First-principles data

When Nb2 Ta4 W3 (space group No. 164) is calculated with HSE12s, the atomic volume is 17 Å^3/atom.

When InSH (space group P-6m2) is calculated with r2SCAN, the atomic volume is 15 Å^3/atom.